DFT results

r²SCAN+rVV10 gives SiSe [#1] an enthalpy of formation of -0.23 eV atom⁻¹.
r²SCAN+rVV10 predicts that SnOS [#2] has an enthalpy of formation of -1.17 eV atom⁻¹.
r²SCAN predicts that CuSr4O5 [#12] has an enthalpy of formation of -2.42 eV atom⁻¹.
r²SCAN predicts that GaZrMn2 [#225] has an enthalpy of formation of -0.19 eV atom⁻¹.
r²SCAN gives GaFeCu2S4 [#4] an enthalpy of formation of -0.62 eV atom⁻¹.
r²SCAN+rVV10 predicts that GaSiSb [#111] has an enthalpy of formation of -0.07 eV atom⁻¹.
GGA-PBEsol gives Ni5Ca6LiN6 [#10] an enthalpy of formation of -0.74 eV atom⁻¹.
r²SCAN+rVV10 predicts that BiP2O6F [P21/c] has an enthalpy of formation of -2.25 eV atom⁻¹.
r²SCAN gives BaAs2O6 [#146] an enthalpy of formation of -1.76 eV atom⁻¹.
r²SCAN gives rock-salt ScAs [#225] an enthalpy of formation of -1.59 eV atom⁻¹. In the lab, it shows a formation enthalpy of -268 kJ/mol (298 K).
r²SCAN+U predicts that FeInO3 [P63/mmc] has an enthalpy of formation of -1.79 eV atom⁻¹.
r²SCAN gives Ga2O [Pca21] an enthalpy of formation of -1.12 eV atom⁻¹. Experiment gives Ga2O (phase not stated) a formation enthalpy of -85 kcal/mol (298 K).
r²SCAN+U+rVV10 predicts that CuCoO5As [#58] has an enthalpy of formation of -1.15 eV atom⁻¹.
r²SCAN predicts that MgIn2Ga [Pmm2] has an enthalpy of formation of -0.10 eV atom⁻¹.
r²SCAN predicts that NbZnF6 [#31] has an enthalpy of formation of -2.98 eV atom⁻¹.
r²SCAN gives Ca3ScAlSb4 [Pnma] an enthalpy of formation of -1.01 eV atom⁻¹.